Calculated properties

Compound	Space group	Functional	Remark	Result
Zr5Cr	P4/mmm, no. 123	PET-OMat-S (machine-learned potential)	-	Hill shear modulus 17.77 GPa; aggregate Young's modulus Y (VRH) 49.94 GPa; C11 132.5 GPa; C12 66.79 GPa; C13 70.02 GPa; C33 115.8 GPa
CoPt3Si8	Pm-3m, no. 221	PET-OMAD-S (machine-learned potential)	-	Hill shear modulus 38.31 GPa; aggregate Young's modulus Y (VRH) 106.4 GPa; largest normal-mode wavenumber at the simulation cell's Brillouin-zone center 399.7 cm-1; E_mix (ref. CoSi2 and PtSi2, both Fm-3m) -14.52 meV atom⁻¹; VRH Poisson's ratio 0.389; polycrystalline longitudinal sound velocity 5.114 km/s
MgZnHgCl6	Cm, no. 8	PET-MAD-S 1.6+D3(BJ) (machine-learned potential)	-	Hill shear modulus 9.01 GPa; aggregate Young's modulus Y (VRH) 24.02 GPa; largest normal-mode wavenumber at the simulation cell's Brillouin-zone center 315.0 cm-1; E_mix (ref. MgHg2Cl6 and MgZn2Cl6, both C2/m) 7.402 meV atom⁻¹; VRH Poisson's ratio 0.334
Rb3InP2	Ibam, no. 72	MACE-MPA-0 (machine-learned potential)	-	Hill shear modulus 6.29 GPa; aggregate Young's modulus Y (VRH) 16.77 GPa; VRH Poisson's ratio 0.334; polycrystalline longitudinal sound velocity 2.729 km/s; S-wave velocity of the polycrystalline material 1.363 km/s; Debye temperature from elastic constants 138.6 K
KNa2Au3SbAs	R3m, no. 160	DFT (PBEsol)	-	Hill shear modulus 15.27 GPa; aggregate Young's modulus Y (VRH) 39.53 GPa; largest normal-mode wavenumber at the simulation cell's Brillouin-zone center 223.7 cm-1; E_mix (ref. KNa2Au3As2 and KNa2Au3Sb2, both R-3m) 3.666 meV atom⁻¹; VRH Poisson's ratio 0.294; polycrystalline longitudinal sound velocity 2.663 km/s
LaCoAs	I4_1md, no. 109	SevenNet-l3i5 (machine-learned potential)	-	Hill shear modulus 15.86 GPa; aggregate Young's modulus Y (VRH) 44.96 GPa; C11 109.7 GPa; C12 67.57 GPa; C13 88.20 GPa; C33 125.2 GPa
GeSnS4	I-4, no. 82	PET-MAD-S 1.6 (machine-learned potential)	-	Hill shear modulus 10.63 GPa; aggregate Young's modulus Y (VRH) 24.96 GPa; C11 26.61 GPa; C12 -4.72 GPa; C13 21.60 GPa; C33 52.15 GPa
LiCuSi4P6	Cm, no. 8	PET-MAD-S 1.6 (machine-learned potential)	-	Hill shear modulus 43.80 GPa; aggregate Young's modulus Y (VRH) 110.6 GPa; largest normal-mode wavenumber at the simulation cell's Brillouin-zone center 514.1 cm-1; E_mix (ref. CuSi2P3 and LiSi2P3, both Imm2) 6.400 meV atom⁻¹; VRH Poisson's ratio 0.263; polycrystalline longitudinal sound velocity 6.989 km/s
HfMoGa	Imma, no. 74	PET-MAD-S 1.6 (machine-learned potential)	-	Hill shear modulus 82.49 GPa; aggregate Young's modulus Y (VRH) 207.9 GPa; VRH Poisson's ratio 0.260; polycrystalline longitudinal sound velocity 4.812 km/s; S-wave velocity of the polycrystalline material 2.741 km/s; Debye temperature from elastic constants 350.4 K
Ti5VAl2C4	P3m1, no. 156	SevenNet-l3i5 (machine-learned potential)	-	Hill shear modulus 82.56 GPa; aggregate Young's modulus Y (VRH) 209.0 GPa; C11 303.7 GPa; C12 109.5 GPa; C13 82.48 GPa; C33 211.8 GPa
Cs3KBeBi2	R3m, no. 160	PET-OMat-S (machine-learned potential)	-	Hill shear modulus 4.29 GPa; aggregate Young's modulus Y (VRH) 11.17 GPa; largest normal-mode wavenumber at the simulation cell's Brillouin-zone center 618.8 cm-1; E_mix (ref. Cs4BeBi2 and K4BeBi2, both R-3m) 13.3 meV atom⁻¹; VRH Poisson's ratio 0.301; polycrystalline longitudinal sound velocity 1.951 km/s
TlCdFI2	P2_1/m, no. 11	r2SCAN+rVV10	doubtful: it relaxed to a cell whose proportions differ from the given one's by over 8%	Hill shear modulus 4.89 GPa; aggregate Young's modulus Y (VRH) 12.78 GPa; VRH Poisson's ratio 0.306
Sr2ScSbO6	C2/m	MACE-MPA-0 (machine-learned potential)	-	Hill shear modulus 78.14 GPa; aggregate Young's modulus Y (VRH) 198.2 GPa; VRH Poisson's ratio 0.268; polycrystalline longitudinal sound velocity 6.751 km/s; S-wave velocity of the polycrystalline material 3.799 km/s; Debye temperature from elastic constants 529.4 K
Lu2AlInO6	P2_1/c, no. 14	MACE-MPA-0+D3(BJ) (machine-learned potential)	-	Hill shear modulus 84.94 GPa; aggregate Young's modulus Y (VRH) 221.2 GPa; VRH Poisson's ratio 0.302; polycrystalline longitudinal sound velocity 5.859 km/s; S-wave velocity of the polycrystalline material 3.119 km/s; Debye temperature from elastic constants 464.0 K
MgZn4Te5	I-4, no. 82	PET-OMAD-S (machine-learned potential)	-	Hill shear modulus 20.31 GPa; aggregate Young's modulus Y (VRH) 53.04 GPa; C11 67.44 GPa; C12 31.72 GPa; C13 37.05 GPa; C33 63.48 GPa
Ba2In2O5	P4/mmm, no. 123	DFT-LDA	-	Hill shear modulus 33.77 GPa; aggregate Young's modulus Y (VRH) 92.28 GPa; C11 179.9 GPa; C12 164.9 GPa; C13 65.91 GPa
Ca4Ag3AuP4	Imm2, no. 44	PET-MAD-S 1.6 (machine-learned potential)	-	Hill shear modulus 36.76 GPa; aggregate Young's modulus Y (VRH) 92.89 GPa; largest normal-mode wavenumber at the simulation cell's Brillouin-zone center 307.2 cm-1; E_mix (ref. CaAuP and CaAgP, both P63/mmc) 2.634 meV atom⁻¹; VRH Poisson's ratio 0.264; polycrystalline longitudinal sound velocity 4.629 km/s
Ag2HgGeSe3Te	Cm, no. 8	DFT-LDA	-	Hill shear modulus 15.33 GPa; aggregate Young's modulus Y (VRH) 41.86 GPa; VRH Poisson's ratio 0.365; polycrystalline longitudinal sound velocity 3.277 km/s; S-wave velocity of the polycrystalline material 1.512 km/s; Debye temperature from elastic constants 170.3 K
ZrNbF6	Fm-3m	SevenNet-l3i5 (machine-learned potential)	-	Hill shear modulus 24.29 GPa; aggregate Young's modulus Y (VRH) 66.59 GPa; C11 216.8 GPa; C12 20.25 GPa; C44 4.18 GPa; VRH Poisson's ratio 0.371
Zr5Ga	Cmmm, no. 65	DFT (PBEsol)	-	Hill shear modulus 31.73 GPa; aggregate Young's modulus Y (VRH) 86.40 GPa; VRH Poisson's ratio 0.361; polycrystalline longitudinal sound velocity 4.562 km/s; S-wave velocity of the polycrystalline material 2.125 km/s; Debye temperature from elastic constants 259.4 K
Sr2Mg2Zn2Si3Ge	C2, no. 5	PET-MAD-S 1.6 (machine-learned potential)	-	Hill shear modulus 41.06 GPa; aggregate Young's modulus Y (VRH) 99.48 GPa; VRH Poisson's ratio 0.211; polycrystalline longitudinal sound velocity 5.249 km/s; S-wave velocity of the polycrystalline material 3.176 km/s; Debye temperature from elastic constants 379.6 K
Sc2HfIn3	P4/mmm, no. 123	PET-OMAD-S (machine-learned potential)	-	Hill shear modulus 42.19 GPa; aggregate Young's modulus Y (VRH) 107.4 GPa; C11 122.3 GPa; C12 47.01 GPa; C13 63.38 GPa; C33 116.8 GPa
Mg2AgAlSe4	I-42m, no. 121	DFT (PBEsol)	-	Hill shear modulus 16.18 GPa; aggregate Young's modulus Y (VRH) 44.10 GPa; C11 67.88 GPa; C12 47.99 GPa; C13 46.72 GPa
Ti6PdSn	Pm-3, no. 200	DFT (PBEsol)	-	Hill shear modulus 57.85 GPa; aggregate Young's modulus Y (VRH) 151.8 GPa; C11 231.6 GPa; C12 86.54 GPa; C44 49.70 GPa; VRH Poisson's ratio 0.312